{"compound": "SrTiV2O8", "space_group": "P-3m1", "system": "+1.2% biaxial strain in the (11-20) plane", "method": "r2SCAN", "calculated band gap [eV]": 2.62}